Calculated properties

aqueous equilibrium [CeF6]²⁻ + F⁻ ⇌ [CeF7]³⁻ by r2SCAN-D4/SMD//B3LYP-D4 with no outer waters (remark: the same calculation in ωB97M-V/SMD missed its lab check; the method's mean absolute error on like measurements is 8.8 log units) -> log10 of the binding constant at 25 °C 2.0
the aqueous equilibrium [Co(H2O)6]²⁺ + C4H4O6²⁻ ⇌ [Co(C4H4O6)(H2O)3] + 3 H2O, ligand, in any protonation state: L-tartrate by r2SCAN-D4/SMD//B3LYP-D4 with 12 explicit outer waters (remark: the same calculation in ωB97M-V/SMD missed its lab check; the method's mean absolute error on like measurements is 1.9 log units) -> log10 of the binding constant at 25 °C 7.2
the aqueous equilibrium [GaCl4]⁻ + Cl⁻ ⇌ [GaCl5]²⁻ by r2SCAN-D4/SMD//B3LYP-D4 with no outer waters (remark: the same calculation in ωB97M-V/SMD missed its lab check; the method's mean absolute error on like measurements is 8.8 log units) -> log10 of the binding constant at 25 °C -7.3
solution-phase equilibrium C2H3O2⁻ + [Fe(H2O)6]²⁺ ⇌ [Fe(C2H3O2)(H2O)5]⁺ + H2O (solvent: water), ligand, in any protonation state: acetate by PBE0-D3(BJ)/SMD//B3LYP-D4 with no outer waters (remark: the same calculation in ωB97M-V/SMD missed its lab check; the method's mean absolute error on like measurements is 8.8 log units) -> log10 of the binding constant at 25 °C 7.5